DFT results

tetragonal Ca2H6Zn [I4/mmm] by r2SCAN meta-GGA → formation energy -0.4 eV atom⁻¹